Relaxed structures from a DFT study of interstitial Li at the As core of the 30° Shockley partial in GaAs (F-43m)

They can include metastable forms and reference structures, such as a clean host or a free molecule. Learned potentials proposed many of the starting structures, and made any amorphous part.

The defect in the dipole's cell (As288Ga288Li, charge +1), relaxed in r2SCAN:
577
Lattice="21.4436 -19.6645 0.9696 20.3312 19.6645 -0.8532 0 0 16.0337" pbc="T T T"
As 12.495 9.41 -0.36
Ga 28.718 10.216 -0.291
As 17.197 6.135 -0.183
As 24.151 6.119 -0.153
Ga 19.518 6.942 -0.151
Ga 26.456 6.93 -0.207
As 19.489 9.395 -0.164
As 26.423 9.383 -0.211
Ga 14.83 10.217 -0.233
Ga 21.804 10.206 -0.159
As 14.856 12.677 -0.206
Ga 24.109 13.477 -0.153
As 21.914 2.85 -0.072
Ga 17.265 3.686 -0.118
Ga 24.22 3.667 -0.098
As 21.802 12.661 -0.123
Ga 17.187 13.488 -0.132
As 24.133 15.931 -0.075
Ga 22.03 0.399 0.045
As 17.251 15.943 -0.046
Ga 19.579 16.778 -0.019
As 12.972 -0.45 0.141
Ga 15.219 0.422 0.051
Ga 26.864 -2.859 0.237
Ga 12.991 -2.908 0.283
As 29.295 -6.936 0.401
As 31.644 -3.586 0.395
Ga 10.721 -6.312 0.457
Ga 31.624 -6.067 0.495
As 10.765 -3.901 0.463
As 8.387 -7.012 0.591
Ga 6.09 -2.897 0.718
Ga 34 -2.809 0.86
As 6.136 -0.424 0.861
Ga 3.896 0.447 0.968
As 41.224 -0.423 1.1
Ga 38.933 0.411 1.16
As 4.217 2.887 1.204
As 34.163 -0.367 1.279
Ga 6.576 3.693 1.266
As 6.635 6.148 1.369
Ga 34.489 3.741 1.504
As 34.528 6.185 1.532
Ga 8.98 6.934 1.557
Ga 11.329 10.256 1.618
As 11.427 2.815 1.683
As 32.19 2.991 1.673
As 13.69 6.134 1.722
Ga 29.907 6.985 1.668
As 29.888 9.427 1.689
As 9.579 -0.606 1.761
Ga 13.745 3.681 1.797
Ga 27.68 3.672 1.849
As 27.621 6.129 1.788
Ga 16.019 6.948 1.806
As 16.001 9.403 1.785
As 22.959 9.387 1.841
Ga 18.327 10.214 1.838
Ga 25.267 10.197 1.801
As 25.256 12.65 1.833
As 18.435 2.859 1.911
As 25.383 2.852 1.909
Ga 20.749 3.671 1.92
As 20.68 6.123 1.862
Ga 22.993 6.933 1.852
As 18.339 12.669 1.875
Ga 20.657 13.487 1.892
As 23.221 -0.421 2.048
As 30.043 -0.411 1.954
Ga 25.523 0.4 2.009
As 20.707 15.943 1.977
Ga 23.02 16.777 1.958
As 16.281 -0.411 2.112
Ga 11.767 0.405 2.07
Ga 18.583 0.412 2.069
As 18.73 -16.79 2.208
Ga 21.04 -15.957 2.176
As 21.048 -3.686 2.189
Ga 16.416 -2.86 2.212
Ga 23.361 -2.871 2.192
As 21.106 -13.502 2.251
Ga 16.499 -12.675 2.31
Ga 23.425 -12.683 2.261
As 16.505 -10.223 2.331
As 23.45 -10.227 2.289
Ga 18.814 -9.408 2.29
Ga 25.775 -9.413 2.332
As 18.794 -6.954 2.27
As 25.769 -6.957 2.306
Ga 14.16 -6.158 2.345
Ga 21.107 -6.138 2.256
As 14.121 -3.705 2.3
As 28.054 -3.68 2.285
Ga 30.375 -2.823 2.321
Ga 28.095 -6.135 2.378
Ga 9.524 -2.999 2.35
Ga 32.171 0.651 2.376
As 30.45 -10.256 2.484
Ga 11.871 -9.457 2.458
As 11.867 -7.01 2.475
As 32.794 -6.933 2.535
Ga 7.222 -6.206 2.604
As 7.239 -3.76 2.671
Ga 7.483 0.424 2.748
Ga 35.136 -6.149 2.757
As 35.191 -3.692 2.843
Ga 37.545 -2.89 2.937
As 2.831 -0.424 2.977
Ga 0.545 0.422 3.037
As 37.79 -0.437 3.146
Ga 35.507 0.363 3.243
As 7.793 2.833 3.259
As 35.617 2.853 3.459
Ga 10.166 3.593 3.607
As 10.163 6.075 3.595
Ga 33.38 6.974 3.558
As 12.495 9.408 3.65
Ga 31.084 3.84 3.688
As 31.049 6.256 3.677
Ga 12.493 6.935 3.7
Ga 28.729 10.206 3.71
As 14.929 2.859 3.846
As 28.841 2.857 3.841
As 17.191 6.128 3.827
Ga 26.463 6.939 3.798
As 19.49 9.394 3.844
As 26.426 9.392 3.796
Ga 14.827 10.222 3.777
Ga 21.807 10.209 3.85
As 14.847 12.683 3.806
As 21.919 2.853 3.934
Ga 17.258 3.675 3.895
Ga 24.222 3.667 3.908
As 24.158 6.121 3.853
Ga 19.514 6.939 3.858
As 21.814 12.666 3.884
Ga 17.178 13.489 3.882
Ga 24.125 13.486 3.855
As 24.176 15.946 3.93
Ga 22.067 0.403 4.042
Ga 28.915 0.376 3.979
As 17.233 15.944 3.974
Ga 19.559 16.776 3.995
As 19.77 -0.416 4.064
As 26.628 -0.424 4.057
Ga 15.065 0.419 4.082
As 22.182 -16.782 4.173
Ga 17.578 -15.967 4.23
Ga 24.509 -15.95 4.185
As 17.587 -3.693 4.208
As 24.533 -3.693 4.22
Ga 19.892 -2.866 4.184
As 12.732 -0.42 4.2
As 17.64 -13.507 4.298
As 24.583 -13.496 4.269
Ga 19.95 -12.685 4.264
Ga 26.914 -12.682 4.332
As 19.967 -10.228 4.291
Ga 15.358 -9.424 4.35
Ga 22.284 -9.411 4.29
As 15.34 -6.971 4.325
As 22.268 -6.957 4.27
Ga 17.646 -6.145 4.278
Ga 24.59 -6.145 4.295
Ga 12.948 -2.858 4.273
Ga 26.852 -2.868 4.253
As 13.055 -10.249 4.426
As 26.951 -10.222 4.351
As 29.299 -6.933 4.409
Ga 10.639 -6.187 4.436
As 31.66 -3.584 4.399
Ga 29.285 -9.405 4.46
Ga 31.63 -6.066 4.501
As 10.601 -3.648 4.468
As 8.361 -7.006 4.599
Ga 6.157 -2.893 4.723
As 6.413 -0.434 4.82
Ga 34.04 -2.846 4.854
Ga 4.083 0.421 4.94
Ga 32.256 0.646 4.859
As 41.152 -0.425 5.129
Ga 38.864 0.414 5.203
As 4.246 2.876 5.203
As 34.38 -0.433 5.274
Ga 6.591 3.683 5.26
As 6.645 6.142 5.365
Ga 34.511 3.746 5.484
As 34.536 6.189 5.543
As 32.228 2.972 5.637
Ga 8.985 6.934 5.559
Ga 11.328 10.258 5.625
As 11.385 2.794 5.715
As 13.678 6.117 5.735
Ga 29.901 6.99 5.708
As 29.877 9.432 5.712
Ga 13.726 3.656 5.817
Ga 27.671 3.676 5.827
As 27.614 6.133 5.797
Ga 16.011 6.939 5.814
As 15.998 9.396 5.791
As 22.959 9.385 5.85
Ga 18.325 10.208 5.845
Ga 25.267 10.192 5.813
As 25.251 12.644 5.849
As 30.244 -0.353 5.948
As 18.442 2.861 5.917
As 25.376 2.852 5.919
Ga 20.755 3.672 5.927
As 20.683 6.123 5.868
Ga 22.995 6.932 5.857
As 18.342 12.664 5.878
Ga 20.66 13.486 5.896
Ga 18.606 0.415 6.042
Ga 25.486 0.399 6.047
As 20.714 15.942 5.974
Ga 23.026 16.783 5.952
As 16.307 -0.407 6.062
As 23.195 -0.424 6.075
As 18.715 -16.787 6.221
Ga 21.03 -15.956 6.188
As 21.044 -3.687 6.205
Ga 23.357 -2.873 6.205
Ga 16.48 -2.846 6.21
As 21.101 -13.5 6.261
Ga 16.506 -12.674 6.318
Ga 23.42 -12.676 6.271
As 16.509 -10.222 6.347
As 23.451 -10.221 6.298
Ga 18.818 -9.408 6.302
Ga 25.778 -9.406 6.343
As 18.794 -6.955 6.287
As 25.777 -6.948 6.314
Ga 14.211 -6.195 6.343
Ga 21.107 -6.139 6.269
As 14.164 -3.689 6.29
As 28.077 -3.66 6.289
Ga 30.403 -2.786 6.319
Ga 11.625 0.399 6.273
Ga 11.876 -9.523 6.441
As 11.866 -7.054 6.426
Ga 28.106 -6.121 6.385
Li 11.851 -4.58 6.418
As 30.451 -10.257 6.49
As 32.79 -6.932 6.546
Ga 7.217 -6.217 6.635
Ga 9.475 -2.972 6.644
As 7.203 -3.776 6.72
Ga 35.13 -6.147 6.777
As 35.175 -3.689 6.878
As 2.869 -0.415 6.916
Ga 37.525 -2.878 6.958
Ga 0.577 0.422 6.993
Ga 7.336 0.448 6.95
As 37.706 -0.419 7.202
As 9.512 -0.591 7.265
Ga 35.411 0.441 7.334
As 7.754 2.862 7.288
As 35.6 2.899 7.48
Ga 10.145 3.612 7.633
As 10.154 6.087 7.607
Ga 33.373 6.979 7.568
Ga 31.086 3.721 7.674
As 31.069 6.176 7.677
Ga 12.489 6.938 7.709
As 12.495 9.41 7.657
Ga 28.718 10.215 7.735
As 28.814 2.881 7.839
As 17.198 6.137 7.834
Ga 26.457 6.93 7.811
As 26.423 9.384 7.807
Ga 14.83 10.217 7.784
As 14.856 12.677 7.811
Ga 29.002 0.436 7.912
As 14.952 2.861 7.854
As 21.915 2.851 7.945
Ga 17.268 3.688 7.901
Ga 24.221 3.667 7.919
As 24.151 6.12 7.864
Ga 19.519 6.943 7.866
As 19.489 9.395 7.853
Ga 21.805 10.206 7.859
As 21.803 12.661 7.894
Ga 17.187 13.488 7.885
Ga 24.11 13.477 7.867
As 24.128 15.931 7.943
As 26.701 -0.412 8.033
As 17.25 15.943 7.97
Ga 19.579 16.778 7.998
As 19.728 -0.414 8.084
Ga 15.228 0.428 8.077
Ga 22.032 0.4 8.063
As 22.191 -16.783 8.172
Ga 17.579 -15.962 8.247
Ga 24.518 -15.952 8.183
As 17.571 -3.687 8.239
As 24.544 -3.685 8.226
Ga 19.88 -2.863 8.197
As 12.974 -0.429 8.165
As 17.64 -13.503 8.31
As 24.586 -13.498 8.268
Ga 19.95 -12.684 8.275
Ga 26.92 -12.692 8.334
As 19.971 -10.227 8.302
Ga 22.288 -9.409 8.3
As 22.275 -6.954 8.279
Ga 17.633 -6.142 8.29
Ga 24.596 -6.139 8.302
Ga 26.864 -2.859 8.254
As 26.952 -10.229 8.357
Ga 15.346 -9.424 8.36
As 15.324 -6.967 8.365
As 29.295 -6.936 8.418
As 31.644 -3.586 8.411
Ga 13.018 -2.87 8.351
As 13.035 -10.229 8.456
Ga 29.284 -9.409 8.467
Ga 10.715 -6.325 8.509
Ga 31.624 -6.067 8.512
As 10.745 -3.875 8.536
As 8.381 -7.012 8.613
Ga 6.083 -2.892 8.743
Ga 34 -2.809 8.877
As 6.136 -0.421 8.88
Ga 3.894 0.447 8.986
As 41.223 -0.423 9.117
Ga 38.933 0.411 9.177
As 4.216 2.888 9.222
As 34.163 -0.367 9.295
Ga 6.575 3.693 9.285
As 6.635 6.149 9.386
Ga 34.49 3.741 9.522
As 34.528 6.185 9.554
Ga 8.98 6.934 9.575
Ga 11.329 10.256 9.635
As 11.427 2.818 9.702
As 32.19 2.992 9.691
As 13.69 6.135 9.739
Ga 29.908 6.987 9.688
As 29.889 9.43 9.712
As 9.581 -0.603 9.788
Ga 13.746 3.682 9.818
As 27.622 6.13 9.806
Ga 16.02 6.949 9.823
As 16.001 9.404 9.802
Ga 25.268 10.198 9.821
As 18.436 2.86 9.929
As 25.383 2.853 9.927
Ga 20.75 3.672 9.938
Ga 27.681 3.673 9.866
As 20.681 6.124 9.879
Ga 22.994 6.934 9.869
As 22.96 9.387 9.859
Ga 18.327 10.214 9.855
As 18.339 12.67 9.891
As 25.259 12.651 9.851
Ga 20.657 13.487 9.91
As 30.043 -0.411 9.971
Ga 25.523 0.401 10.026
As 20.706 15.943 9.994
Ga 23.018 16.777 9.978
As 16.284 -0.409 10.135
As 23.222 -0.42 10.065
Ga 11.768 0.411 10.105
Ga 18.585 0.414 10.088
As 18.73 -16.789 10.225
Ga 21.04 -15.957 10.193
As 21.048 -3.685 10.209
Ga 16.422 -2.858 10.242
Ga 23.362 -2.87 10.209
As 21.106 -13.502 10.268
Ga 16.5 -12.675 10.329
Ga 23.425 -12.683 10.278
As 23.45 -10.227 10.306
Ga 18.815 -9.408 10.308
Ga 25.775 -9.413 10.35
As 18.794 -6.954 10.293
As 25.769 -6.957 10.323
Ga 21.107 -6.138 10.275
As 14.13 -3.705 10.343
As 28.054 -3.68 10.302
Ga 30.375 -2.823 10.338
As 16.505 -10.223 10.354
Ga 14.159 -6.16 10.375
Ga 28.095 -6.135 10.395
Ga 32.171 0.651 10.392
As 30.45 -10.256 10.501
Ga 11.872 -9.451 10.488
As 11.866 -7.003 10.519
Ga 9.52 -2.972 10.475
As 32.794 -6.933 10.552
Ga 7.227 -6.205 10.638
As 7.234 -3.758 10.69
Ga 35.136 -6.149 10.774
Ga 7.48 0.426 10.771
As 35.191 -3.692 10.859
Ga 37.545 -2.89 10.954
As 2.83 -0.423 10.995
Ga 0.545 0.422 11.054
As 37.79 -0.437 11.163
Ga 35.507 0.363 11.26
As 7.793 2.835 11.277
As 35.617 2.853 11.476
Ga 10.167 3.594 11.628
As 10.163 6.077 11.612
Ga 33.378 6.982 11.577
Ga 31.084 3.842 11.705
As 31.05 6.258 11.696
Ga 12.493 6.936 11.717
As 12.495 9.408 11.667
Ga 28.732 10.217 11.736
As 17.191 6.128 11.844
Ga 26.464 6.943 11.816
As 26.43 9.395 11.814
Ga 14.827 10.222 11.794
As 14.847 12.684 11.823
As 14.929 2.859 11.864
As 28.842 2.857 11.858
Ga 17.258 3.676 11.913
Ga 24.222 3.668 11.925
As 24.159 6.122 11.871
Ga 19.514 6.94 11.876
As 19.49 9.394 11.861
Ga 21.807 10.209 11.867
As 21.814 12.666 11.901
Ga 17.178 13.489 11.898
Ga 24.125 13.486 11.874
As 24.175 15.946 11.948
Ga 28.915 0.376 11.996
As 21.919 2.853 11.951
As 17.232 15.944 11.991
Ga 19.558 16.776 12.012
As 19.771 -0.416 12.082
As 26.629 -0.424 12.074
Ga 15.063 0.419 12.108
Ga 22.067 0.404 12.06
As 22.182 -16.782 12.19
Ga 17.577 -15.966 12.248
Ga 24.509 -15.95 12.202
As 17.584 -3.689 12.238
As 24.533 -3.693 12.237
Ga 19.887 -2.866 12.204
As 12.736 -0.428 12.221
As 17.64 -13.506 12.316
As 24.583 -13.496 12.286
Ga 19.95 -12.684 12.281
Ga 26.914 -12.682 12.35
As 19.966 -10.227 12.309
Ga 22.283 -9.411 12.307
As 22.268 -6.956 12.288
Ga 17.636 -6.141 12.297
Ga 24.589 -6.145 12.312
Ga 12.942 -2.873 12.327
Ga 26.852 -2.868 12.27
As 26.951 -10.222 12.368
Ga 15.35 -9.415 12.368
As 15.332 -6.965 12.36
As 29.299 -6.933 12.426
As 31.66 -3.584 12.416
As 13.051 -10.245 12.455
Ga 29.285 -9.405 12.477
Ga 10.663 -6.146 12.506
Ga 31.63 -6.066 12.518
As 10.642 -3.663 12.525
As 8.381 -6.997 12.622
Ga 6.157 -2.897 12.747
As 6.411 -0.436 12.839
Ga 34.041 -2.846 12.87
Ga 32.256 0.646 12.877
Ga 4.082 0.421 12.957
As 41.151 -0.424 13.146
Ga 38.863 0.414 13.22
As 4.246 2.876 13.22
As 34.38 -0.433 13.291
Ga 6.592 3.682 13.279
As 6.646 6.142 13.383
Ga 34.511 3.748 13.5
As 34.536 6.19 13.559
Ga 8.985 6.934 13.576
Ga 11.329 10.258 13.642
As 11.385 2.792 13.732
As 32.229 2.972 13.654
Ga 29.902 6.998 13.725
As 29.888 9.437 13.729
Ga 13.725 3.656 13.834
Ga 27.671 3.678 13.844
As 13.678 6.117 13.752
As 27.616 6.135 13.814
Ga 16.011 6.939 13.831
As 15.998 9.396 13.808
Ga 25.266 10.194 13.829
As 18.441 2.859 13.934
As 25.376 2.853 13.936
Ga 20.753 3.672 13.944
As 20.683 6.123 13.885
Ga 22.995 6.932 13.874
As 22.959 9.385 13.866
Ga 18.325 10.208 13.862
As 25.253 12.644 13.865
As 18.342 12.664 13.895
Ga 20.66 13.486 13.913
As 30.244 -0.353 13.965
As 20.714 15.942 13.992
Ga 23.027 16.783 13.97
As 16.306 -0.418 14.078
As 23.195 -0.424 14.092
Ga 18.599 0.412 14.059
Ga 25.485 0.4 14.064
As 18.715 -16.787 14.238
Ga 21.03 -15.955 14.205
As 21.043 -3.687 14.223
Ga 16.416 -2.868 14.227
Ga 23.356 -2.873 14.222
As 21.101 -13.5 14.278
Ga 16.504 -12.669 14.335
Ga 23.42 -12.676 14.288
As 23.451 -10.22 14.315
Ga 18.814 -9.405 14.319
As 18.79 -6.952 14.305
As 25.777 -6.948 14.331
Ga 21.103 -6.139 14.286
As 14.124 -3.708 14.304
As 28.077 -3.66 14.306
Ga 30.403 -2.786 14.336
Ga 11.625 0.395 14.292
As 16.505 -10.218 14.364
Ga 25.777 -9.406 14.36
As 11.866 -7.007 14.448
Ga 14.161 -6.161 14.362
Ga 28.106 -6.121 14.401
As 30.451 -10.256 14.507
Ga 11.874 -9.451 14.456
As 32.79 -6.932 14.563
Ga 7.22 -6.215 14.649
Ga 9.515 -3.002 14.643
As 7.221 -3.774 14.734
Ga 35.13 -6.147 14.794
As 35.175 -3.689 14.895
As 2.868 -0.416 14.933
Ga 37.525 -2.878 14.975
Ga 0.577 0.422 15.009
Ga 7.345 0.442 14.967
As 37.706 -0.419 15.219
As 9.514 -0.608 15.271
As 7.756 2.858 15.305
Ga 35.411 0.441 15.351
As 35.6 2.899 15.497
Ga 10.145 3.611 15.647
As 10.154 6.087 15.623
Ga 33.371 6.986 15.581
Ga 31.086 3.722 15.69
As 31.07 6.176 15.692
Ga 12.489 6.938 15.726
Ga 29.002 0.437 15.929
As 14.95 2.857 15.87
As 28.814 2.881 15.855
As 26.701 -0.412 16.05
As 19.727 -0.415 16.099
As 22.191 -16.783 16.189
Ga 24.518 -15.953 16.2
As 17.565 -3.685 16.244
As 24.544 -3.685 16.243
Ga 19.871 -2.865 16.212
Ga 17.578 -15.961 16.263
As 17.639 -13.503 16.326
As 24.586 -13.498 16.285
Ga 19.949 -12.683 16.292
As 19.97 -10.226 16.317
Ga 22.286 -9.409 16.316
As 22.274 -6.954 16.295
Ga 17.623 -6.138 16.306
Ga 24.595 -6.139 16.319
Ga 26.92 -12.692 16.351
As 26.952 -10.229 16.374
Ga 15.338 -9.415 16.376
As 15.315 -6.961 16.366
As 13.03 -10.226 16.459
Ga 29.284 -9.409 16.484
